{"formula": "Ag2Au3Zn6", "sg": "Cmmm", "xc": "r²SCAN", "N(E_F) including spin-orbit coupling [per eV per atom]": 0.25}
{"formula": "AuPd4S", "sg": "C2/c", "xc": "r²SCAN", "N(E_F) including spin-orbit coupling [per eV per atom]": 0.53}
{"formula": "FeRuIr2", "sg": "I4/mmm", "xc": "r²SCAN", "N(E_F) including spin-orbit coupling [per eV per atom]": 0.89, "cohesive energy including spin-orbit coupling [eV per atom]": 5.93}
{"formula": "RhPbAg2Cl8", "sg": "P-1", "xc": "r2SCAN+rVV10", "N(E_F) including spin-orbit coupling [per eV per atom]": 0.42}